DFT (r2SCAN) gives a substitutional Ag impurity at the Si site in β-Si₃N₄ (net spin 4 μB at charge +1 and 3 μB at charge 0) (remark: the spin is unsure; one charge would lose its carrier to a band; from an extrapolated curve; such barriers missed their lab check, and real ones can be far lower) a classical hole capture barrier at charge 0 from the configuration coordinate diagram of 0.21 eV and a nonradiative hole capture barrier in the Marcus approximation, charge state 0 before capture of 0.21 eV.

binary-encounter-Bethe (BEB) theory on Hartree-Fock orbitals with an ωB97M-V threshold gives gaseous GaH2(NiPr2) (name: (diisopropylamido)dihydridogallium) (remark: not checked against measurements) a total electron impact ionisation cross-section at 50 eV of 20.2 Å², a total electron impact ionisation cross-section at 70 eV of 21.6 Å², a total electron impact ionisation cross-section at 100 eV of 21.1 Å², a total electron impact ionisation cross-section at 200 eV of 16.9 Å², a total electron impact ionisation cross-section at 500 eV of 10.1 Å² and a total electron impact ionisation cross-section at 1000 eV of 6.21 Å².

r2SCAN+rVV10 predicts that monoclinic HfO₂, space group P21/c, doped with strontium (3.12% of cation sites) and containing 1.56% compensating oxygen vacancies (clamped to the polar phase's (001) plane at -3% biaxial strain, in its own lowest orientation, one quasi-random Hf31SrO63 cell) (remark: not checked against measurements) has a shortest lattice parameter of the pseudocubic cell of 4.872 angstrom, a middle pseudocubic lattice parameter of 5.086 angstrom and a longest pseudocubic lattice constant of 5.387 angstrom.

RPBE//rev-vdW-DF2 gives the reaction CF3C(O)2CHC(CF3)O* → hfac* + O* on Ir(211) (hfac: hexafluoroacetylacetonate) (remark: not checked against measurements) a reaction energy relative to isolated adsorbed species, without coadsorbate interactions of -1.26 eV.

optB88-vdW//rev-vdW-DF2 predicts that the reaction Co(EtCp)2* → Co(cyclo[C(CHCH3)CHCHCHCH])(EtCp)* + H* on Co(0001) (remark: the same calculation in rev-vdW-DF2 missed its lab check) has an ETS − EIS, with the adsorbed reactant as initial state of 0.79 eV and a transition-state energy referenced to the vapour-phase reactant of -1.04 eV.

r2SCAN+rVV10//rev-vdW-DF2 gives dissociation of adsorbed SiBrI₂ into SiI₂* and Br* on Si-terminated TaSi₂(101̄2) (remark: not checked against measurements) a reaction energy relative to isolated adsorbed species, without coadsorbate interactions of -0.42 eV.

r2SCAN+rVV10 gives the reaction O-H* + WF6 → O-WF5* + HF (first ligand exchange) on hydroxylated monoclinic HfO2(001), with 7.6 bridging OH per nm² (1.06 nm² cell) (remark: not checked against measurements; other bonds change too) a reaction energy after byproduct desorption, relative to the separated reactants of -1.72 eV and a ΔE_rxn from separated reactants to products still adsorbed on the surface of -0.81 eV.

LC-ωPBE gives a Si₂Ge≡Si• centre near the interface of SiO₂ on Si₀.₅Ge₀.₅(001) pseudomorphically strained to Si (0.8 Å into the Si0.5Ge0.5 from interface 2, total charge 0, reaction: Si• + H2O → Si-OH + H) (remark: one path at one site in one model; the bonds that change differ from those named; the released atom ends up bonded, not free; an end point may not be fully relaxed; not checked against measurements) an Ea (forward) of 1.11 eV, a back-reaction barrier, Eb,rev of 1.52 eV and an energy change of the reaction (products minus reactants) of -0.42 eV.

r2SCAN + T-matrix and Boltzmann transport predicts that a substitutional Cd impurity at the Si site in 4H-SiC (4H polytype, hexagonal (h) Si site, charge -2, no free-carrier scattering, 1e20 defects/cm³, averaged over directions) (remark: this method missed its lab check on dopants that give free carriers; the defect's scattering is probably a little low) has a lattice thermal conductivity κL at 300 K for a boundary mean free path of 20 nm of 25.3 W m⁻¹ K⁻¹, a lattice thermal conductivity κL at 300 K for a boundary mean free path of 100 nm of 53.8 W m⁻¹ K⁻¹ and a lattice thermal conductivity κL at 300 K for a boundary mean free path of 1000 nm of 86.2 W m⁻¹ K⁻¹.

r2SCAN+rVV10 gives monoclinic (P21/c) Hf0.5Zr0.5O2 with Ge on 6.25% of the cation sites (stress-free, one quasi-random Hf15Zr15Ge2O64 cell) (remark: not checked against measurements) an energy referenced to the polar Pca21 structure of -33.6 meV per formula unit.

r2SCAN+rVV10 gives Mg/Ta co-substituted anatase TiO₂ with 1 Mg and 2 Ta on the Ti sublattice per 8 f.u. (lowest arrangement found, stress-free, space group Cm, the ideal anatase cell's axes a ≤ b) (remark: not checked against measurements; the cell is polar, so this may be a frozen ferroelectric's response; includes local shifts around the defects) an ionic polarization calculated from formal charges of 2.4 μC/cm².

PBEsol ΔSCF on r2SCAN geometries gives the B-Hf pair (B_Si–Hf_Si) in alpha-quartz SiO₂ in #154 (charge -1, atom: B with 4 O at 1.46 to 1.49 Å, part of the defect) (remark: such values missed their lab check, which had only other elements) a B 1s core-level shift with respect to B_Si in the -1 charge state of -0.37 eV.

DFT (r2SCAN) gives Pca21-phase Hf₀.₅Zr₀.₅O₂ with germanium on 3.12% of its cation sites and charge-uncompensated vacancies on 1.56% of its O sites (stress-free, one quasi-random Zr16Hf15GeO63 cell, single domain, axis 1 the long one and 3 along the polarization as counted from fluorite) (remark: not checked against measurements) a C11 of 350 GPa, a C22 of 373 GPa, a C33 of 365 GPa, a C23 of 117 GPa, a C13 of 96 GPa and a C12 of 129 GPa.

r2SCAN+rVV10//rev-vdW-DF2 gives the dissociation of adsorbed cyclo[C(CH₂CH₃)(SiH₂)CHCHCHCH] into adsorbed EtCp and SiH₂ on the Si-terminated (111) surface of CoSi₂ (remark: not checked against measurements) a reaction energy relative to isolated adsorbed species, without coadsorbate interactions of -0.48 eV.

HISS predicts that Si_3≡Si• + Cl near the Al₂O₃/Si(001) interface (0.9 Å into the Si from interface 1, the upper (001) face of Si against Al2O3) (remark: one site in one model; the site was built around H, so may be tight; a lower structure may be missing; not checked against measurements) has an Eb(Cl) at constant q = -1 (vs. free Cl atom, Eb > 0 means bound) of 1.53 eV.

DFT (r2SCAN) gives dual cation-doped m-Hf₀.₅Zr₀.₅O₂ (P21/c) with Gd on 6.25% and Sc on 6.25% of cation sites and charge-compensating vacancies on 3.12% of O sites (stress-free, one quasi-random Hf14Zr14Gd2Sc2O62 cell) (remark: not checked against measurements; the polar phase is strongly distorted) an energy referenced to the polar Pca21 structure of -33.7 meV per formula unit.

ωB97M-V//ωB97X-D3(BJ) gives the Cl-loss channel forming AlCl(PH₃)⁻ in DEA to gaseous AlCl₂(PH₃) (remark: not checked against measurements) a thermodynamic threshold (T = 0 K) of 3.19 eV.

CCSD(T)//ωB97X-D3(BJ) gives gaseous Y(OH)3 (name: trihydroxoyttrium) (remark: not checked against measurements; a structure keeps a stray imaginary mode) an adiabatic electron affinity of 0.38 eV and an anion vertical detachment energy of 0.55 eV.

DFT (r2SCAN) gives an In atom (bonded to 5 O at 2.05 to 2.32 Å) in amorphous In-Ga-Zn oxide (In:Ga:Zn = 2:2:1) (defect-free, quenched sample 4) (remark: such values missed their lab check, which had only other elements; a learned potential made the glass) a QCC C_Q for In-115 of -281 MHz and a quadrupole asymmetry parameter η of 0.74.

optB88-vdW//rev-vdW-DF2 gives TiBr₂(ads) → TiBr(ads) + Br(ads) on Al-terminated γ-TiAl(110) (remark: the same calculation in rev-vdW-DF2 missed its lab check) an ETS − EIS, with the adsorbed reactant as initial state of 0.80 eV.

ωB97X-D3(BJ) predicts that the transition state of the gas-phase oxygen transfer Ir(EtCp) + N2O → IrO(EtCp) + N2 (triplet path) has a modulus of the imaginary frequency ω‡ of 502 cm⁻¹, an iridium–nitrogen interatomic distance (shorter additional reactant–reactant bond) of 2.17 angstrom, an Ir-N Mayer bond index for the shorter of the additional bonds between the reactant fragments of 0.49, a length of the longer additional bond between the reactants (Ir-N) of 2.50 angstrom, a bond order (Mayer) of the longer extra iridium–nitrogen bond joining the two reactants of 0.13 and a Σq_Hirshfeld (atoms of reactant 1) of 0.28 e.

harmonic transition-state theory on rev-vdW-DF2 predicts that c-[C(C(CH)(CH₂))CCHC(CH₃)CHCH]* → c-[C(C(CH)(CH₂))CCHC(CH₂)CHCH]* + H* on Ru(101̄5) (remark: this method missed its lab check on barriers) has a log10(k1/s⁻¹), forward step, T = 200 °C of 7.5, a log10(k1/s⁻¹), forward step, T = 300 °C of 8.4, a log10(k1/s⁻¹), forward step, T = 400 °C of 9.1 and a log₁₀(k_−1/s⁻¹), reverse step, per site with θ = 1 for each reacting adsorbate, T = 300 °C of 3.9.

optB88-vdW//r2SCAN+rVV10 gives the reaction [C6H6N]* + Mo(CO)6 → [C6H6N]Mo(CO)5* + CO at a full inhibitor layer of aniline (bound by aniline + OH* → C6H6N* + H2O; 4.5 per nm²) on amorphous Al₂O₃ with 7.2 OH per 100 Å² of surface (1.11 nm² cell) (remark: not checked against measurements; from a constrained structure, not a true saddle; one patch of a glass that a learned potential made; the slab has a lower form) an apparent activation energy relative to the separated reactants of 5.56 eV and an Ea from the adsorbed state of 6.02 eV.

HISS gives an O vacancy occupied by two H in amorphous Ga-Zn oxide with Ga:Zn = 1:5 (mean over sites) (remark: a learned potential made the glass; not checked against measurements) a lowest barrier for a single H hop between metal atoms, charge state 0 of 0.76 eV, a minimum single-hop activation energy for 2 M–H → M–H + OH (q = 0) of 2.25 eV and a minimum single-hop activation energy for 2 M–H → H₂ (q = 0) of 2.16 eV.

r2SCAN+rVV10//rev-vdW-DF2 predicts that solid Al(tmeda)H3 (chain structure, space group P21/c, 4 formula units per primitive cell) (remark: the same calculation in rev-vdW-DF2 missed its lab check on differences between like compounds; melting and decomposition are ignored) has a decadic logarithm of the saturation pressure p_sat in Pa at 25 °C of -4.1, a decadic logarithm of the saturation pressure p_sat in Pa at 75 °C of -1.1, a decadic logarithm of the saturation pressure p_sat in Pa at 125 °C of 1.1, a decadic logarithm of the saturation pressure p_sat in Pa at 175 °C of 2.8 and a sublimation temperature at 1 Torr vapor pressure of 426 K.

a collision-limit estimate on PBE0-D3(BJ) predicts that the gas-phase reaction WMe6 → WMe5 + Me (remark: not checked against measurements) has a log10 of the upper limit to the high-pressure-limit rate constant (s⁻¹) at 200 °C of 3.7, a log10 of the upper limit to the high-pressure-limit rate constant (s⁻¹) at 300 °C of 6.5 and a log10 of the upper limit to the high-pressure-limit rate constant (s⁻¹) at 400 °C of 8.4.

r2SCAN+rVV10 with PBEsol's Born charges and ε∞ gives a superlattice built from repeated rutile TiO₂/SiO₂ (110) bilayers (2 and 2 cation planes in turn, stress-free, space group Pmma, the ideal rutile cell's axes a ≤ b, single domain at 0 K and fixed strain) (remark: this method missed its lab check; functionals disagree on whether it's polar; undoped rutile TiO2 comes out much too soft) a Tr(ε_static)/3 of 158, an ε⊥(ω = 0) normal to the layers of 23.4, an εa(0) of 35.4, a static permittivity εb of 35.4 and a static permittivity εc of 404.

r2SCAN ΔSCF on r2SCAN+rVV10 geometries predicts that a C atom (bonded to 3 H and Si; one of 3 alike) of intact adsorbed SiMe3Cl on bare W(110) (coverage 0.88 per nm²) (remark: its lab check passed, but had no case like this; at best metastable, as a reacted form is lower) has a C 1s core-level binding energy relative to EF (calibrated against one experimental peak) of 284.38 eV.

HSE06 (partly with r2SCAN force constants) + T-matrix and Boltzmann transport gives a substitutional Ca impurity at the Ga site in GaAs (charge -1, no free-carrier scattering) (remark: the same calculation in r2SCAN missed its lab check on dopants that give free carriers; the defect's scattering is probably a little low; from a small supercell, whose images affect the defect strongly) a lattice heat conductivity for 1 × 10¹⁷ defects per cubic centimetre at 300 K of 46.0 W m⁻¹ K⁻¹, a lattice thermal conductivity κL (300 K, 1e18 defects/cm³) of 44.4 W m⁻¹ K⁻¹, a phonon contribution to the thermal conductivity at 300 K with 1 × 10¹⁹ defects per cm³ of 37.2 W m⁻¹ K⁻¹, a lattice contribution to the thermal conductivity at 300 K with 1 × 10²⁰ defects per cm³ of 22.1 W m⁻¹ K⁻¹ and a lattice part of the thermal conductivity at 300 K with 1 × 10²¹ defects per cm³ of 8.67 W m⁻¹ K⁻¹.

HSE06 on r2SCAN geometries gives a Ga atom (bonded to 5 O; 3.92 Å from the defect) at an O vacancy (charge 0; the missing O was bonded to 3 Ga; nearest metals Ga at 1.5 Å, Ga at 1.6 Å, Ga at 2.3 Å, In at 3.1 Å and Ga at 3.4 Å) in amorphous In-Ga oxide (In:Ga = 1:5) (remark: such values missed their lab check; a learned potential made the glass) a gallium-71 quadrupolar coupling C_Q of -15.9 MHz.

LAK on r2SCAN geometries predicts that an In atom (bonded to 5 O at 2.07 to 2.39 Å) in amorphous ternary oxide containing indium and zinc in a mole ratio of 1 to 3 (defect-free, quenched sample 2) (remark: such values missed their lab check, which had only other elements; a learned potential made the glass) has a QCC C_Q for In-115 of 298 MHz.

scalar-relativistic Hartree-Fock gives a single gas-phase pair of neutral P and Lu atoms (lowest electronic state found, relative to the separate atoms) (remark: not checked against measurements) an interatomic potential at 0.6 Å of 819.9 eV, an interatomic potential at 0.7 Å of 482.6 eV, an interatomic potential at 0.8 Å of 301.6 eV, an interatomic potential at 0.9 Å of 193.5 eV, an interatomic potential at 1 Å of 124.4 eV and an interatomic potential at 1.1 Å of 80.25 eV.